triclinic Y$_{3}$Cu$_{8}$MgO$_{16}$ [P1], element: Mg / harmonic phonons (r2SCAN+U, with PBEsol+U's Born charges) / RMS displacement of Mg along one axis at 0 K (r2SCAN+U) 0.0608 angstrom / RMS displacement of Mg along one axis at 298 K (r2SCAN+U) 0.099 angstrom